DFT results

At the DFT (r2SCAN) level, interstitial C at the Frank partial of vacancy type in cubic Si (space group Fd-3m) (Burgers vector 1/3⟨111⟩, line along ⟨110⟩, fault plane (111), core structure: 5/7 ring, with every atom fourfold, one defect per 15.4 Å of line) (remark: this method missed its lab check) shows a defect–dislocation binding energy for q = 0, positive for attraction of 2.58 eV. At the dielectric-dependent r2SCAN hybrid on r2SCAN geometries level, N substituting for As at the As core of a 30° Shockley partial in cubic BAs (space group F-43m) (Burgers vector 1/6⟨112⟩, line along ⟨110⟩, glide plane (111), core structure: glide set, with its core atoms paired along the line, one defect per 13.5 Å of line) (remark: the same calculation in r2SCAN missed its lab check in Si; includes the potential of a charged line, which depends on the cell) shows a defect–dislocation binding energy at midgap E_F, q = -2 at the core and q = 0 in the bulk, positive for attraction of 2.21 eV. According to HSE06 on r2SCAN geometries, Cd on Ga's site at the Ga core of the 30° Shockley partial in GaSb (space group F-43m) (Burgers vector 1/6⟨112⟩, line along ⟨110⟩, glide plane (111), core structure: glide set, with its core atoms paired along the line, one defect per 17.3 Å of line) (remark: the same calculation in r2SCAN missed its lab check in Si; includes the potential of a charged line, which depends on the cell; an electronic state is unsure) has a defect–dislocation binding energy at E_F = E_V + 0.1 eV, positive for attraction of 0.52 eV and a defect–dislocation binding energy at E_F = E_V + 0.69 eV, positive for attraction of 0.18 eV. According to dielectric-dependent r2SCAN hybrid on r2SCAN geometries, Ni_Ga at the P core of the perfect 60° dislocation in cubic gallium phosphide GaP (space group F-43m) (Burgers vector 1/2⟨110⟩, line along ⟨110⟩, glide plane (111), core structure: glide set, with a 5/7 ring and a single period, one defect per 15.4 Å of line) (remark: the same calculation in r2SCAN missed its lab check in Si; includes the potential of a charged line, which depends on the cell) has a defect–dislocation binding energy at midgap E_F, q = +1 at the core and q = -1 in the bulk, positive for attraction of 0.40 eV. According to HSE06 on r2SCAN geometries, bismuth replacing arsenic at the gallium core of the Lomer edge dislocation in cubic gallium arsenide GaAs (space group F-43m) (Burgers vector 1/2⟨110⟩, line along ⟨110⟩, glide plane (001), core structure: 5/7 ring, one defect per 16.0 Å of line) (remark: the same calculation in r2SCAN missed its lab check in Si; the crystal between the cell's cores is strongly sheared) has a defect–dislocation binding energy at E_F = E_V + 0.28 eV, positive for attraction of 1.07 eV and a defect–dislocation binding energy at E_F = E_V + 0.69 eV, positive for attraction of 1.07 eV. According to DFT (r2SCAN), O_C at the extrinsic Frank partial in cubic C (space group Fd-3m) (Burgers vector 1/3⟨111⟩, line along ⟨110⟩, fault plane (111), core structure: 5/7 ring, with every atom fourfold, one defect per 10.1 Å of line) (remark: this method missed its lab check in Si) has a defect–dislocation binding energy for q = 0, positive for attraction of 4.59 eV, a defect–dislocation binding energy for q = +1, positive for attraction of 4.18 eV and a defect–dislocation binding energy for q = -1, positive for attraction of 5.47 eV. At the HSE06 on r2SCAN geometries level, interstitial F at the In core of the 30° Shockley partial in InP (space group F-43m) (Burgers vector 1/6⟨112⟩, line along ⟨110⟩, glide plane (111), core structure: glide set, with its core atoms paired along the line, one defect per 16.7 Å of line) (remark: the same calculation in r2SCAN missed its lab check in Si; includes the potential of a charged line, which depends on the cell) shows a defect–dislocation binding energy at E_F = E_V + 0.83 eV, positive for attraction of 1.68 eV and a defect–dislocation binding energy at E_F = E_V + 1.33 eV, positive for attraction of 0.68 eV. According to r2SCAN on PBEsol geometries, Co substituting for W at a ⟨100⟩ edge dislocation in cubic W (space group Im-3m) (b = ⟨100⟩, ξ ∥ ⟨011⟩, (011) glide plane, defect repeated periodically every 8.9 Å along the line) (remark: this method missed its lab check) has a binding energy to the dislocation (positive = attractive) of 2.11 eV. According to dielectric-dependent r2SCAN hybrid on r2SCAN geometries, substitutional As on the N site at a pure-edge threading dislocation (b = a) in hexagonal gallium nitride GaN (space group P63mc) (Burgers vector 1/3⟨11-20⟩, line along [0001], glide plane (1-100), core structure: 8 ring, one defect per 10.4 Å of line) (remark: the same calculation in r2SCAN missed its lab check in Si; the clean core has a lower form, which was corrected for; the core shifts or is rebuilt, so it depends on the defects' spacing) has a defect–dislocation binding energy for q = 0, positive for attraction of 3.44 eV. At the RPBE on PBEsol geometries level, Zr solute substituting for Au at the 60° dislocation with Burgers vector 1/2⟨110⟩ in cubic Au (space group Fm-3m) (Burgers vector b = 1/2⟨110⟩, ξ = ⟨110⟩, glide on (111), linear defect density of 1 per 8.7 Å) (remark: the same calculation in r2SCAN missed its lab check in other metals) shows a binding energy to the dislocation (positive = attractive) of -0.04 eV. According to DFT (r2SCAN), H interstitial at the Cd-core 30° Shockley partial dislocation in cubic cadmium telluride CdTe (space group F-43m) (Burgers vector 1/6⟨112⟩, line along ⟨110⟩, glide plane (111), core structure: glide set, unreconstructed, one defect per 18.5 Å of line) (remark: this method missed its lab check in Si; includes the potential of a charged line, which depends on the cell) has a defect–dislocation binding energy at midgap E_F, q = -1 at the core and q = +1 in the bulk, positive for attraction of 0.82 eV, a defect–dislocation binding energy for q = +1, positive for attraction of -0.06 eV and a defect–dislocation binding energy for q = -1, positive for attraction of 1.68 eV. According to DFT (PBEsol), Al on Ta's site at the 1/2⟨111⟩ edge dislocation in Ta (space group Im-3m) (Burgers vector 1/2⟨111⟩, line along ⟨112⟩, glide plane (110), one defect per 8.0 Å of line) (remark: the same calculation in r2SCAN missed its lab check) has a binding energy to the dislocation (positive = attractive) of 0.48 eV.